DFT results

| compound | symmetry | method | heat of formation [eV atom⁻¹] |
|---|---|---|---|
| TaFeGe | Pnma | r²SCAN | -0.28 |
| Os8In2P | P4/mmm | r²SCAN | 0.60 |
| Na4MnOF4 | Cm | r²SCAN+U | -2.73 |
| Th2(Te2O6)(SO4)2 | P21/c | r²SCAN | -2.21 |
| LiNi3NbO6 | C2 | r²SCAN+U | -1.91 |
| Na4FeBi4As | I4/mmm | r²SCAN | -0.31 |
| (POCl3)(Cl2) | P1 | r²SCAN+D4 | -0.92 |
| BiOF | R-3m | GGA-PBE | -1.79 |
| PdIn2I8 | C2/m | rev-vdW-DF2 | -0.36 |
| GdYCo4B4 | P4/mmm | r²SCAN | -0.50 |
| BeB2O4 | Pc | r²SCAN | -2.67 |
| Na2Mn(SO4)F2 | P-1 | r²SCAN | -2.23 |